DFT results

## Pt3Au in No. 65
r2SCAN results
density of electronic states g(E) within roughly 0.4 eV on either side of the Fermi level: 1.108 states/eV per atom

## La2BiO2 in No. 139, Ca on the La site (CaLa), 1-in-10 replacement
HSE06 results
density of electronic states g(E) within roughly 0.4 eV on either side of the Fermi level: 0.147 states/eV per atom

## TaW3S7Se in No. 6
r²SCAN+D3(BJ) results
density of electronic states g(E) within roughly 0.4 eV on either side of the Fermi level: 0.247 states/eV per atom

## Zr3TiTe8 in No. 12
HSE03 results
density of electronic states g(E) within roughly 0.4 eV on either side of the Fermi level: 0.241 states/eV per atom

## Sc8C3Se4O in No. 166, S on the Se site (SSe) (site 1 of 2), 1-in-8 replacement
PBEsol results
density of electronic states g(E) within roughly 0.4 eV on either side of the Fermi level: 0.274 states/eV per atom

## Hf5FeSb2 in No. 15, Zn on the Fe site (ZnFe), 1-in-4 replacement
N12-SX results
density of electronic states g(E) within roughly 0.4 eV on either side of the Fermi level: 0.575 states/eV per atom

## HfTiP in No. 157, Zr on the Hf site (ZrHf), 1-in-9 replacement
PBEsol results
density of electronic states g(E) within roughly 0.4 eV on either side of the Fermi level: 0.807 states/eV per atom

## Ba2Sr2Cu in No. 123
vdW-DF2 results
density of electronic states g(E) within roughly 0.4 eV on either side of the Fermi level: 1.114 states/eV per atom

## Pd2AuSi4 in No. 166
r²SCAN+SOC results
density of electronic states g(E) within roughly 0.4 eV on either side of the Fermi level: 0.288 states/eV per atom

## Zr6FeBi2 in No. 157
LDA results
density of electronic states g(E) within roughly 0.4 eV on either side of the Fermi level: 1.019 states/eV per atom

## Nb4MoCN4 in No. 156, neutral N on the C site (NC), supercell size: 40 atoms
PBEsol results
density of electronic states g(E) within roughly 0.4 eV on either side of the Fermi level: 0.171 states/eV per atom

## HfW2TiSi4 in No. 6, Ga on the Si site (GaSi) (site 1 of 4), 1-in-16 replacement
r2SCAN results
density of electronic states g(E) within roughly 0.4 eV on either side of the Fermi level: 0.461 states/eV per atom

## MgPd2Ga in No. 123
r²SCAN+rVV10 results
density of electronic states g(E) within roughly 0.4 eV on either side of the Fermi level: 0.385 states/eV per atom

## LaPtIn3 in I4mm, Hg substituting for In (9-fold site), 1 in 15
r2SCAN results
density of electronic states g(E) within roughly 0.4 eV on either side of the Fermi level: 0.456 states/eV per atom

## Y2Sc2CSb2 in I4/mmm, neutral Sb-on-Y antisite, 35-atom cell
PBEsol results
density of electronic states g(E) within roughly 0.4 eV on either side of the Fermi level: 0.686 states/eV per atom

## ScRh6Ga5 in No. 12, neutral Sc on the Rh site (ScRh) (next to 7 Ga, 6 Rh and 1 Sc), supercell size: 36 atoms
PBEsol results
density of electronic states g(E) within roughly 0.4 eV on either side of the Fermi level: 0.406 states/eV per atom

## Ti4AlCN2 in No. 194, Pb on the Al site (PbAl), 12.5% Pb substitution
r²SCAN+SOC results
density of electronic states g(E) within roughly 0.4 eV on either side of the Fermi level: 0.381 states/eV per atom

## Mo3SnS6Se2 in No. 156, neutral Mo monovacancy (VMo) (site 3 of 3), supercell size: 36 atoms
rVV10 results
density of electronic states g(E) within roughly 0.4 eV on either side of the Fermi level: 0.287 states/eV per atom

## Sc2RhGa8 in Cmmm, Hf substituting for Sc, 1 in 6
HSE06 results
density of electronic states g(E) within roughly 0.4 eV on either side of the Fermi level: 0.262 states/eV per atom

## In4N2PAs in No. 1, S on the N site (SN) (site 1 of 2), 1-in-8 replacement
vdW-DF-cx results
density of electronic states g(E) within roughly 0.4 eV on either side of the Fermi level: 0.118 states/eV per atom

## FeNiTe, Co on the Fe site (CoFe) in a sheet, 1-in-8 replacement
HSE06 results
remark: doubtful: the cell isn't fully relaxed
density of electronic states g(E) within roughly 0.4 eV on either side of the Fermi level: 0.109 states/eV per atom
spin polarization around the Fermi energy: -18.03 %
total spin magnetic moment of the cell: 31 μB
maximum atom-resolved spin moment: 3.311 μB

## K2NbCl6 in No. 128
rev-vdW-DF2 results
density of electronic states g(E) within roughly 0.4 eV on either side of the Fermi level: 0.799 states/eV per atom

## FeRhCoGa in No. 216
r2SCAN results
remark: doubtful: the average over energy may be far from the value at the Fermi level itself, and can even change the other way
density of electronic states g(E) within roughly 0.4 eV on either side of the Fermi level: 0.233 states/eV per atom
spin polarization around the Fermi energy: 46.99 %

## PdAu2Zn5 in C2/m
HSE06 results
density of electronic states g(E) within roughly 0.4 eV on either side of the Fermi level: 0.198 states/eV per atom